Calculated properties

## Cr3K3Se8Ta (space group R-3m)
r2SCAN+rVV10 results
μ_0M_s: 0.32 T
spin polarization at the Fermi level: 100 %

## Ni4Pd4Cu5 (space group I4/m)
r²SCAN results
μ_0M_s: 0.26 T
spin polarization at the Fermi level: -65 %